Computed values

fluorinated monoclinic HfO2(001) with 7.6 × 10¹⁴ bridging F atoms/cm², surface O atom (bonded to 2 Hf, and to Si of the adsorbate; 0.1 Å below the adsorbate-free surface's top heavy atom) beside reacted Si(OEt)4 (split into C6H15O3Si (on Hf and O) and C2H5O (on Hf)), coverage = 0.95/nm2 by r2SCAN on r2SCAN+rVV10 geometries (remark: one of several forms of this termination; the surface is metastable, as it has a lower form; other products may be lower) -> ground-state Bader charge of O -1.48 e, O Bader charge (core-hole state, incl. hole charge) -0.87 e